Task: estimate the DFT-HSE06 result for Rb2AgHoF6 (I4/m).
Answer: calculated band gap E_g 4.82 eV

Task: estimate the RS-DDH result for calcium carbonate (Pmmn) (same cell size and shape as SrCO3).
Answer: calculated band gap E_g 7.41 eV

Task: estimate the DFT-HSE06 result for Ba3SrNi2Sb2O12 (P-4m2) (same cell size and shape as Ba3SrNi2Bi2O12).
Answer: calculated band gap E_g 0.00 eV

Task: estimate the DFT-HSE06 result for post-perovskite CaPtO3 (+2.25% shear, axes [100] and [010]).
Answer: calculated band gap E_g 3.02 eV

Task: estimate the BEEF-vdW result for Ag9NTe3 (Pm-3m).
Answer: calculated band gap E_g 0.00 eV

Q: What does DFT-PBEsol give for AuBiTe (C2/c) (+0.8% equibiaxial strain in (001)) (remark: doubtful: it relaxed to a cell whose proportions differ from the given one's by over 8%)?
A: The calculated band gap E_g is 0.00 eV.

Q: What does rev-vdW-DF2 give for VSe3 (Cmcm) (under 1 GPa pressure)?
A: The calculated band gap E_g is 0.00 eV.

Q: What does optB86b-vdW give for Fe2CoMn3 (P2/m) (-1% equibiaxial strain in (010))?
A: The calculated band gap E_g is 0.00 eV.

Task: estimate the HISS result for Hf4IrZn3 (Pmmm).
Answer: calculated band gap E_g 0.00 eV

Task: estimate the DFT-HSE06 result for Ba2MgAgAl4 (C2/m) (+0.8% uniaxial strain along [010]).
Answer: calculated band gap E_g 0.00 eV

Task: estimate the DFT-PBEsol result for Ir5Ni (P4/mmm) (same cell size and shape as Ir5Pt).
Answer: calculated band gap E_g 0.00 eV

Q: What does r²SCANh give for Ga3AlTeSe3 (P3m1)?
A: The calculated band gap E_g is 1.54 eV.

Task: estimate the DFT-HSE06 result for Ca2CdPSb (Cmc21) (+0.5% uniaxial strain along [100]).
Answer: calculated band gap E_g 1.42 eV

Q: What does DFT-PBEsol give for ZrIrCuIn (F-43m)?
A: The calculated band gap E_g is 0.00 eV.

Task: estimate the optPBE-vdW result for NbSn (P213).
Answer: calculated band gap E_g 0.00 eV

Q: What does MN15-L give for KYFeCl6 (P312)?
A: The calculated band gap E_g is 0.00 eV.

Q: What does DFT-HSE06 give for WSnO4 (Pnna) (+3% shear strain between [001] and [100])?
A: The calculated band gap E_g is 2.20 eV.
As measured, unstrained WSnO4 (α, orthorhombic, Pnna) has a band gap of 1.7 eV.

Q: What does DFT-r2SCAN give for Ga6AlP6As (R3m) (under 2 GPa pressure)?
A: The calculated band gap E_g is 1.51 eV.

Task: estimate the DFT-HSE06 result for Sc6Sn2As (P-62m).
Answer: calculated band gap E_g 0.00 eV

Q: What does rMS-RPBEl give for Ca2Pd2Zn (Immm)?
A: The calculated band gap E_g is 0.00 eV.

Task: estimate the DFT-r2SCAN result for ErIrSi3 (I4mm) (-1.6% uniaxial strain parallel to [001]).
Answer: calculated band gap E_g 0.00 eV

Task: estimate the vdW-DF-C09 result for β-As2Te3 (R-3m) (+2.25% biaxial strain in the (0001) plane, other dimensions held) (remark: doubtful: the gap is so narrow that the bands may be crossed or inverted).
Answer: calculated band gap E_g 0.05 eV
Measurements on unstrained As2Te3 (C2/m) find a band gap of 1.0 eV (298 K).

Task: estimate the evGW0@PBEsol result for BaCaSbH (P63mc).
Answer: calculated band gap E_g 2.62 eV

Task: estimate the DFT-HSE06 result for Ti5Al11 (P4mm) (+2.4% uniaxial strain parallel to [110]).
Answer: calculated band gap E_g 0.00 eV

Task: estimate the DFT-r2SCAN result for Ca4Mn3Zn (Pmm2).
Answer: calculated band gap E_g 0.00 eV

Task: estimate the DFT-PBEsol result for WAu4 (I4/m) (+2% uniaxial strain parallel to [100]).
Answer: calculated band gap E_g 0.00 eV

Task: estimate the TM result for B1 quicklime (+1.2% uniaxial strain parallel to [110]).
Answer: calculated band gap E_g 3.57 eV
Experiment gives unstrained CaO (NaCl type, Fm-3m) a band gap of 7.0 eV (approximate value).

Q: What does mBEEF give for Pd2AuNiSn4 (P-3m1)?
A: The calculated band gap E_g is 0.00 eV.

Task: estimate the DSH result for C4H12Br4FeP (F-43m) (+2% equibiaxial strain in (001)).
Answer: calculated band gap E_g 6.00 eV

Task: estimate the BEEF-vdW result for Mn2FeCoO4 (I-4) (remark: not the ground state).
Answer: calculated band gap E_g 0.00 eV

Task: estimate the GW (G₀W₀@r²SCAN) result for rock-salt TlCl (Fm-3m) (+2% biaxial strain in the (110) plane).
Answer: calculated band gap E_g 3.74 eV
In experiments on unstrained TlCl (Pm-3m), the band gap is 3.22 eV (indirect).

Q: What does N12 give for tetragonal perovskite strontium stannate (+3% equibiaxial strain in (001))?
A: The calculated band gap E_g is 1.50 eV.
As measured, SrSnO3 (Pnma) has an optical gap of 3.88 eV (298 K, direct allowed, undoped sample, UV-visible absorption).